First-principles data

CaO₂V in R3̄m, #166 (start: r²SCAN) was studied in G0W0@r2SCAN, where its band gap by G0W0 from r2SCAN equals 2.87 eV, its least direct gap within one spin by G0W0 from r2SCAN equals 2.91 eV, its splitting of the conduction edge between the spins by G0W0 from r2SCAN equals 0.00 eV and its splitting of the valence edge between the spins by G0W0 from r2SCAN equals 0.00 eV.

Cu(BF4)F2 in C2/m (start: r²SCAN) was studied in G0W0@r2SCAN, where its band gap by G0W0 from r2SCAN equals 3.05 eV, its least direct gap within one spin by G0W0 from r2SCAN equals 3.09 eV, its splitting of the conduction edge between the spins by G0W0 from r2SCAN equals 0.00 eV and its splitting of the valence edge between the spins by G0W0 from r2SCAN equals 0.00 eV.

vanadium(IV) fluoride in P2₁/c, #14 (start: r²SCAN) was studied in G0W0@r2SCAN, where its band gap by G0W0 from r2SCAN equals 3.97 eV, its least direct gap within one spin by G0W0 from r2SCAN equals 4.02 eV, its splitting of the conduction edge between the spins by G0W0 from r2SCAN equals 0.00 eV and its splitting of the valence edge between the spins by G0W0 from r2SCAN equals 0.00 eV.

Within G0W0@r2SCAN, Mn₂O₆SbSc in P1, #1 (start: r²SCAN) is found to have a band gap by G0W0 from r2SCAN of 3.44 eV, a least direct gap within one spin by G0W0 from r2SCAN of 3.46 eV, a splitting of the conduction edge between the spins by G0W0 from r2SCAN of 0.00 eV and a splitting of the valence edge between the spins by G0W0 from r2SCAN of 0.00 eV.

Cr₂O₅Te in P1̄, #2 (start: r²SCAN) was studied in G0W0@r2SCAN, where its band gap by G0W0 from r2SCAN equals 2.38 eV, its least direct gap within one spin by G0W0 from r2SCAN equals 2.53 eV, its splitting of the conduction edge between the spins by G0W0 from r2SCAN equals 0.00 eV and its splitting of the valence edge between the spins by G0W0 from r2SCAN equals 0.00 eV.

Na₂NiO₄Sn in P2/c, #13 (start: r²SCAN) was studied in G0W0@r2SCAN, where its band gap by G0W0 from r2SCAN equals 3.50 eV, its least direct gap within one spin by G0W0 from r2SCAN equals 3.50 eV, its splitting of the conduction edge between the spins by G0W0 from r2SCAN equals 0.00 eV and its splitting of the valence edge between the spins by G0W0 from r2SCAN equals 0.00 eV.